Computed values

POF$_3$ adsorbed on the Ru(0001) surface was studied in rev-vdW-DF2 (remark: some starts fell apart, so it may be short-lived), where its shortest adsorbate-to-substrate O–Ru bond distance equals 2.08 Å, its shortest adsorbate-to-substrate P–Ru bond distance equals 2.35 Å, its length of the O–P bond in the adsorbed state equals 1.84 Å and its max. P-F bond length (adsorbate) equals 1.65 Å.